Simulation summary

With HSE06-D3(BJ)//r2SCAN+rVV10, we obtain for the etch step *AsH2 + *AsH → *As + AsH3(g) (AsH3 forming from AsH2 and a neighbouring AsH; once the site has reacted with 3 HCl) on pristine GaAs(110) (periodic slab with a lateral area of 1.35 nm²) (remark: not checked against measurements; other bonds change too; the initial surface may have a lower form) a reaction energy (to the separated products, at the best site found) of 1.02 eV.
Calculations on an O atom (bonded to 3 Ga; 3.37 Å from the defect) at interstitial H (charge +1; as a hydroxyl; nearest metals Ga at 2.4 Å, Ga at 2.5 Å, Ga at 2.6 Å, Ga at 3.0 Å and Ga at 3.4 Å) in amorphous oxide of In and Ga in the atomic ratio 1:5 with r2SCAN (remark: such values missed their lab check; a learned potential made the glass) yield an electric quadrupole coupling constant C_Q of the O-17 nucleus of 4.63 MHz and a η (EFG) of 0.39.
Calculations on a H–Na defect pair (H_i–Na_Sn) in alpha-SnO (charge 0, C1 symmetry, local vibrational mode: the 3rd highest of 3, a bend or wag of H across its bond to O) with HSE06 at r2SCAN's lattice yield a harm. freq. of 800 cm⁻¹.
Calculations on the second transition state in the aqueous oxidation of the Si-Si bond of SiH3-SiH3 (a cluster model of silicon) by H2O2 (4 further explicit waters, etchant at 1 mol/L, multistep oxidation; at this point: Si-O forms, Si-Si breaks, O-O breaks and H transfer) with ωB97M-V/SMD//B3LYP-D4 yield a Wiberg bond order between the central Si and the leaving Si of 0.74, an IAO atomic charge at the Si centre of 0.34 e, a leaving Si atom charge (IAO) of 0.63 e and a Si-O Wiberg bond order (forming bond) of 0.17.